Calculated properties

Si5C3 (space group No. 8), (001) biaxial strain, ε = -0.8%
functional: GGA-PBEsol
DOS near E_F (about ±0.2 eV): 0.121 states/eV per atom
E(ε) − E(0): 1.539 meV per atom
average in-plane stress (σ_xx + σ_yy)/2 (tensile > 0): -2.320 GPa

W (space group No. 229)
functional: GGA-PBEsol
DOS near E_F (about ±0.2 eV): 0.459 states/eV per atom
average Fermi velocity: 7.970 10⁵ m/s

Fe3Co2Ni (space group No. 65), (001) biaxial strain, ε = +1%
functional: GGA-PBE
DOS near E_F (about ±0.2 eV): 1.056 states/eV per atom
near-E_F spin polarization: -72.79 %
highest spin magnetic moment among all atomic sites: 2.751 μ_B
E(ε) − E(0): 0.546 meV per atom
average in-plane stress (σ_xx + σ_yy)/2 (tensile > 0): 0.394 GPa

Ru (space group No. 225)
functional: PBE+SOC
DOS near E_F (about ±0.2 eV): 1.111 states/eV per atom
average Fermi velocity: 6.583 10⁵ m/s

MgSiSb2 (space group P4/mmm)
functional: rev-vdW-DF2
DOS near E_F (about ±0.2 eV): 0.519 states/eV per atom

Pt3Se2Te4 (space group C2/m), C2/m order with 50% unlike pairs
functional: PBE+D3(BJ)
DOS near E_F (about ±0.2 eV): 0.348 states/eV per atom
relative energy vs. Cm ordering: 5.763 meV per atom

W5Mo3 (space group P2)
functional: GGA-PBEsol
DOS near E_F (about ±0.2 eV): 0.507 states/eV per atom

BaSrRu2O6 (space group No. 44)
functional: GGA-PBE
DOS near E_F (about ±0.2 eV): 0.349 states/eV per atom
near-E_F spin polarization: -43.65 %
highest spin magnetic moment among all atomic sites: 1.030 μ_B

SnCuO2, nanosheet
functional: GGA-PBEsol
remark: doubtful
DOS near E_F (about ±0.2 eV): 0.254 states/eV per atom

EuGeN2 (space group No. 156), in the EuSiN2 lattice
functional: GGA-PBEsol
remark: doubtful
DOS near E_F (about ±0.2 eV): 0.413 states/eV per atom
near-E_F spin polarization: 86.61 %

Li2Be2CTe (space group No. 99), at a pressure of 10 GPa
functional: GGA-PBE
DOS near E_F (about ±0.2 eV): 0.160 states/eV per atom

Heusler Ni2MnSn, (111) biaxial strain, ε = -1.6%
functional: rSCAN
DOS near E_F (about ±0.2 eV): 0.492 states/eV per atom
average Fermi velocity: 5.709 10⁵ m/s
near-E_F spin polarization: -22.54 %
highest spin magnetic moment among all atomic sites: 3.797 μ_B